Calculated properties

r2SCAN gives the (20-1) surface of K2MoO4 in C2/m (ending in K over O, from the bulk band edges) a conduction band minimum below the vacuum level of 0.31 eV.